When tetragonal CsLi2RbSe2 (space group P4mm, tetragonal) is calculated with mBEEF, the energy of formation is -1.33 eV per atom.

When YMoGe (space group P4/nmm) is calculated with r²SCAN+rVV10, the energy of formation is -0.58 eV per atom.

We ran PBEsol on tetragonal Au2CaMg2 (space group I4/mmm, tetragonal) and found that its energy of formation is -0.60 eV per atom.

We ran PBEsol on monoclinic Al2Cu3NiO6 (space group C2/m, monoclinic) (remark: doubtful: it relaxed to a cell whose proportions differ from the given one's by over 8%) and found that its energy of formation is -1.65 eV per atom.

We ran PBEsol on orthorhombic Cu5Mo (space group Cmmm, orthorhombic) and found that its energy of formation is 0.24 eV per atom.

We ran PET-MAD-S 1.6 (machine-learned potential) on monoclinic CN3Nb2V2 (space group Pm, monoclinic) and found that its energy of formation is -1.05 eV per atom.

We ran WC on orthorhombic C2HfNb2 (space group Immm, orthorhombic) (remark: doubtful: it includes the strain energy of another functional's geometry) and found that its energy of formation is -0.73 eV per atom.

When C3Si (space group Pmma) is calculated with HSE06, the energy of formation is 0.44 eV per atom.

We ran r2SCAN on cubic AuCs2F6Pb (space group Fm-3m, cubic) and found that its energy of formation is -2.24 eV per atom.

When SnZn4Te2Se3 (space group Cm) is calculated with rev-vdW-DF2, the energy of formation is -0.47 eV per atom.

When cubic magnesium fluorozirconate is calculated with PET-MAD-S 1.6 (machine-learned potential), the energy of formation is -3.99 eV per atom.

We ran r2SCAN on Ag2PbS2Te (space group Imm2) and found that its energy of formation is -0.15 eV per atom.